Computed values

DFT-r2SCAN run on amorphous 1:3:2 indium-gallium-zinc oxide, Zn atom (with a share of the trapped electrons; neighbours O at 1.93, 2.00 and 2.07 Å; nearest metal Ga at 2.33 Å; 2.52 Å from the defect) at interstitial H (charge -1; as a hydroxyl; nearest metals Ga at 2.5 Å, Zn at 2.5 Å, Ga at 2.6 Å, In at 3.0 Å and Zn at 3.4 Å) (remark: such values missed their lab check; a learned potential made the glass; metals trap two of the electrons, and in HSE06 such forms are almost never as stable as charge +1) finished: ⁶⁷Zn NMR quadrupolar coupling parameter C_Q = -17.7 MHz, ηQ = 0.84
detailed balance with unit sticking on r2SCAN+rVV10//rev-vdW-DF2 run on SiH2(CH3)2* on Mo(110) (remark: the same calculation in rev-vdW-DF2 missed its lab check on binding energies; some starts fell apart, so it may be short-lived) finished: log10 of the desorption rate constant in s⁻¹ at 200 °C = -8.9, log10 of the desorption rate constant in s⁻¹ at 300 °C = -4.4, log10 of the desorption rate constant in s⁻¹ at 400 °C = -1.3
DFT-r2SCAN run on amorphous 3:1:1 indium-gallium-zinc oxide, H atom (neighbours In at 1.70 Å (which has 3 O); nearest O at 2.33 and 2.49 Å; H at 2.29 Å) at an O vacancy holding two H (charge 0; as two H on metals; the missing O was bonded to 3 In and 1 Ga; nearest metals Ga at 1.8 Å, In at 2.3 Å, In at 2.7 Å, In at 2.7 Å and In at 3.4 Å) (remark: such values missed their lab check, which had only other elements; a learned potential made the glass) finished: C_Q (e²qQ/h) of ²H = 0.073 MHz, ηQ = 0.10
PBEsol on r2SCAN+rVV10 geometries run on rutile TiO2 with 1 Ti replaced by Ga and 1 O by Cl in a supercell of 8 formula units, energetically most favorable arrangement found, stress-free monoclinic cell (Cm), referred to ideal rutile axes with a ≤ b (remark: this method missed its lab check) finished: optical dielectric constant ε_opt (E ∥ a) = 6.30, electronic dielectric constant ε∞ along b = 6.30, optical-frequency dielectric constant for E ∥ c = 7.46
PBEsol on HSE06 geometries run on corundum (Al2O3), C on the Al site (CAl), charge 0, spin 1/2, about C3 symmetry, nucleus: Al with 6 O at 1.86 to 1.96 Å, 5.72 Å from the atom with the most spin, mean of 3 alike (remark: the isotropic part lacks core polarization) finished: isotropic ²⁷Al HFCC = 3.43 MHz, ²⁷Al dipolar hyperfine coupling b (A∥ = a_iso + 2b) = 0.25 MHz
optB88-vdW//rev-vdW-DF2 run on SiClF3 adsorbed on Si-terminated NbSi2(10-12) (remark: the same calculation in rev-vdW-DF2 missed its lab check on binding energies) finished: harmonic Gibbs free energy of adsorption at 10 Pa and 200 °C = 0.80 eV, harmonic Gibbs free energy of adsorption at 10 Pa and 300 °C = 1.02 eV, harmonic Gibbs free energy of adsorption at 10 Pa and 400 °C = 1.25 eV
r2SCAN+rVV10//rev-vdW-DF2 run on Al(C2H5)2I/Al3Ti(110) (Al-terminated) (remark: the same calculation in rev-vdW-DF2 missed its lab check; some starts fell apart, so it may be short-lived) finished: surface binding energy of the adsorbate, Eb (negative if bound) = -1.44 eV, E_form using solid Al and CH4, HI and H2 gases as references = 0.66 eV
ωB97M-V//ωB97X-D3(BJ) run on gas-phase dissociative electron attachment e⁻ + Ru(C6H6)(cod) → Ru(C6H6)⁻ + cod, cod: 1,5-cyclooctadiene (remark: not checked against measurements) finished: thermodynamic threshold (T = 0 K) = 3.23 eV